First-principles data

Compound  Case  Theory  Remark  Result
non-crystalline SiO2 of normal mass density from a bond-switching simulation  one NO molecule  PBE0-D3(BJ) on r²SCAN+rVV10 geometries  not checked against measurements; the glass is a bond-switching model; the search can miss sites where the gas takes an electron or reacts  incorporation energy at the lowest-energy site (relative to the isolated gas species, negative if bound, median of 5 supercells) -0.27 eV
amorphous ZrSiO4  one triplet O2 molecule  r²SCAN on r²SCAN+rVV10 geometries  not checked against measurements; a learned potential made the glass; the search can miss sites where the gas takes an electron or reacts  incorporation energy at the lowest-energy site (relative to the isolated gas species, negative if bound, median of 5 supercells) 0.32 eV
GeSe2 in non-crystalline form  one triplet O2 molecule  r²SCAN on r²SCAN+rVV10 geometries  not checked against measurements; a learned potential made the glass; the search can miss sites where the gas takes an electron or reacts  incorporation energy at the lowest-energy site (relative to the isolated gas species, negative if bound, median of 5 supercells) -0.05 eV
GeS2 in non-crystalline form  one Cl2 molecule  r²SCAN+rVV10  not checked against measurements; a learned potential made the glass; for the intact gas, which may also react with the glass  incorporation energy at the lowest-energy site (relative to the isolated gas species, negative if bound, median of 5 supercells) -0.57 eV; median of the minimum-energy-site solution energies of 5 cells (ZPVE included, free gas as reference, negative means bound) -0.55 eV
Hf2Si2O5N2 in non-crystalline form  one Ar atom  r²SCAN+rVV10  not checked against measurements; a learned potential made the glass; in some cells the energy may include a settling of the glass  incorporation energy at the lowest-energy site (relative to the isolated gas species, negative if bound, median of 5 supercells) 0.16 eV; median of the minimum-energy-site solution energies of 5 cells (ZPVE included, free gas as reference, negative means bound) 0.19 eV
amorphous GeO2  one H2O molecule  r²SCAN+rVV10  not checked against measurements; a learned potential made the glass  incorporation energy at the lowest-energy site (relative to the isolated gas species, negative if bound, median of 5 supercells) -0.95 eV; median of the minimum-energy-site solution energies of 5 cells (ZPVE included, free gas as reference, negative means bound) -0.83 eV
SiO2 (amorphous, Si:OH = 6:1, model formula Si36O75H6)  one NO molecule  PBE0-D3(BJ) on r²SCAN+rVV10 geometries  not checked against measurements; the glass is a bond-switching model; the search can miss sites where the gas takes an electron or reacts  incorporation energy at the lowest-energy site (relative to the isolated gas species, negative if bound, median of 5 supercells) -0.29 eV